Simulation summary

We ran HSE06 on substitutional gold on the zirconium site in monoclinic zirconium(IV) oxide (charge +2, spin 1/2, about C1 symmetry, nucleus: O with 1 Au at 2.04 Å and 3 Zr at 2.19 to 2.42 Å, 2.71 Å from the atom with the most spin) and found that its ¹⁷O HFC principal value A_ii (lowest in magnitude) is 0.13 MHz, its ¹⁷O HFC principal value A_ii (second largest in magnitude) is 0.60 MHz, its ¹⁷O A-tensor eigenvalue of largest magnitude is -13.0 MHz and its core-polarization contribution to the ¹⁷O isotropic hyperfine coupling constant is 3.61 MHz.
We ran HSE06 on substitutional lanthanum on the hafnium site paired with an interstitial hydrogen atom in hafnium zirconate [Pc] (polar orthorhombic phase, Hf and Zr in alternate (001) planes, charge -1, spin 1/2, about C1 symmetry, nucleus: O with 1 Hf at 2.10 Å, 2 Zr at 2.12 to 2.20 Å and 1 La at 2.50 Å, 2.2 Å from the atom with the most spin) (remark: this charge is never the stable one) and found that its ¹⁷O HFC principal value A_ii (lowest in magnitude) is -1.17 MHz, its ¹⁷O HFC principal value A_ii (second largest in magnitude) is -2.06 MHz, its ¹⁷O A-tensor eigenvalue of largest magnitude is -18.0 MHz and its core-polarization contribution to the ¹⁷O isotropic hyperfine coupling constant is 3.22 MHz.
When substitutional cobalt on the titanium site in rutile titanium(IV) oxide (charge +1, spin 1, about C1 symmetry, nucleus: O with 3 Ti at 1.93 to 1.99 Å, 2.83 Å from the atom with the most spin, mean of 2 alike) is calculated with HSE06 (remark: this charge is never the stable one), the ¹⁷O HFC principal value A_ii (lowest in magnitude) is -0.13 MHz, the ¹⁷O HFC principal value A_ii (second largest in magnitude) is -0.20 MHz, the ¹⁷O A-tensor eigenvalue of largest magnitude is -4.46 MHz and the core-polarization contribution to the ¹⁷O isotropic hyperfine coupling constant is 1.08 MHz.
When substitutional osmium on the hafnium site in m-hafnium(IV) oxide (charge +3, spin 1/2, about C1 symmetry, nucleus: O with 1 Os at 1.84 Å and 2 Hf at 2.31 Å, 1.84 Å from the atom with the most spin) is calculated with HSE06, the ¹⁷O HFC principal value A_ii (lowest in magnitude) is 9.90 MHz, the ¹⁷O HFC principal value A_ii (second largest in magnitude) is 10.9 MHz, the ¹⁷O A-tensor eigenvalue of largest magnitude is -46.8 MHz and the core-polarization contribution to the ¹⁷O isotropic hyperfine coupling constant is 14.3 MHz.
We ran HSE06 on substitutional carbon on the oxygen site paired with substitutional silicon on the aluminum site in sapphire (aluminum(III) oxide) (charge +2, spin 1/2, about C1 symmetry, nucleus: O with 1 Si at 1.78 Å and 3 Al at 1.86 to 2.13 Å, 2.63 Å from the atom with the most spin) and found that its ¹⁷O HFC principal value A_ii (lowest in magnitude) is -5.77 MHz, its ¹⁷O HFC principal value A_ii (second largest in magnitude) is -5.85 MHz, its ¹⁷O A-tensor eigenvalue of largest magnitude is -19.3 MHz and its core-polarization contribution to the ¹⁷O isotropic hyperfine coupling constant is 3.30 MHz.
We ran HSE06 on substitutional zinc on the yttrium site in cubic yttrium sesquioxide [Ia-3] (charge 0, spin 1/2, on the Y site with 6 O at a mean 2.28 Å, about C1 symmetry, nucleus: O with 1 Zn at 2.21 Å and 3 Y at 2.29 to 2.33 Å, 2.95 Å from the atom with the most spin) (remark: a lower, rearranged state exists) and found that its ¹⁷O HFC principal value A_ii (lowest in magnitude) is 1.43 MHz, its ¹⁷O HFC principal value A_ii (second largest in magnitude) is 1.48 MHz, its ¹⁷O A-tensor eigenvalue of largest magnitude is -21.8 MHz and its core-polarization contribution to the ¹⁷O isotropic hyperfine coupling constant is 6.48 MHz.
We ran HSE06 on S on O's site next to interstitial O in α-quartz SiO2 [P3221] (charge +1, spin 1/2, about C1 symmetry, nucleus: O with 2 Si at 1.62 Å, 3.07 Å from the atom with the most spin) and found that its ¹⁷O HFC principal value A_ii (lowest in magnitude) is -9.31 MHz, its ¹⁷O HFC principal value A_ii (second largest in magnitude) is -9.35 MHz, its ¹⁷O A-tensor eigenvalue of largest magnitude is -18.4 MHz and its core-polarization contribution to the ¹⁷O isotropic hyperfine coupling constant is 2.12 MHz.
When substitutional fluorine on the oxygen site paired with a vacancy on the magnesium sublattice in cubic magnesium monoxide [Fm-3m] (charge +1, spin 1, about Cs symmetry, nucleus: O with 6 Mg at 2.06 to 2.14 Å, 2.94 Å from the atom with the most spin, mean of 3 alike) is calculated with HSE06 (remark: HSE06, which gave the structure, may spread the hole too far), the ¹⁷O HFC principal value A_ii (lowest in magnitude) is 1.57 MHz, the ¹⁷O HFC principal value A_ii (second largest in magnitude) is 1.62 MHz, the ¹⁷O A-tensor eigenvalue of largest magnitude is -6.24 MHz and the core-polarization contribution to the ¹⁷O isotropic hyperfine coupling constant is 2.09 MHz.
We ran HSE06 on substitutional silver on the zinc site paired with substitutional nitrogen on the oxygen site in wurtzite zinc monoxide (charge +3, spin 1/2, about Cs symmetry, nucleus: O with 4 Zn at 1.98 to 2.01 Å, 4.82 Å from the atom with the most spin) and found that its ¹⁷O HFC principal value A_ii (lowest in magnitude) is 4.30 MHz, its ¹⁷O HFC principal value A_ii (second largest in magnitude) is 4.31 MHz, its ¹⁷O A-tensor eigenvalue of largest magnitude is 11.5 MHz and its core-polarization contribution to the ¹⁷O isotropic hyperfine coupling constant is -2.05 MHz.